First-principles data

Q: What does GLLB-SC give for ordered Ge0.25Si0.75C [P3m1] (-0.75% uniaxial strain along [0001])?
A: The computed smallest direct gap is 4.602 eV.

Task: estimate the HSE result for Cd3STe2 [I-4m2] (+2% biaxial strain in the (100) plane, other dimensions held).
Answer: computed smallest direct gap 1.186 eV

Task: estimate the SCAN result for delafossite TaAgN2 (+1% biaxial strain in the (11-20) plane).
Answer: computed smallest direct gap 1.448 eV

Task: estimate the HSE result for hexagonal lanthanum(III) oxide (+3% biaxial strain in the (0001) plane, other dimensions held).
Answer: computed smallest direct gap 5.426 eV
Experiment gives La2O3 (C-form, Ia-3) an optical gap of 5.6 eV (film, onset of strong absorption, UV absorption edge).